Formula	System	Theory	new bond–leaving group bond angle [degrees]
intermediate in the aqueous cleavage of the Ti-N bond of Ti(OOH)(OH)2-NHTi(OH)3 (a cluster model of titanium nitride in peroxide) by HF	3 further explicit waters, etchant at 1 mol/L, a path on which the metal first binds the new group; at this point: with the bond whole and a new group other than water on the metal	B3LYP-D4/C-PCM	90